Compound & Symmetry & Method & Result \\
\hline
PdV$_{3}$O$_{9}$ & C2/c, no. 15 & r2SCAN & electron DOS effective mass 1.5 m₀; conduction-band effective DOS at 300 K 4.7e+19 cm⁻³; gap to the next-higher conduction band in the same spin channel 0.06 eV; m$_{h}$* 4.0 m₀; m$_{dh}$* 3.9 m₀; 300 K effective density of valence-band states N$_{V}$ 1.9e+20 cm⁻³ \\
SrMoSbO6 & P-31c & r²SCAN+U & separation of the two highest valence bands in the VBM spin channel 0.00 eV \\
Ca$_{2}$PdCu$_{3}$Sn$_{4}$ & P-4m2, no. 115 & r2SCAN & enthalpy of formation -0.4 eV per atom \\
YRuAl$_{5}$ & P4/mmm, no. 123 & r2SCAN & density of electronic states at ε$_{F}$ 0.32 per eV per atom \\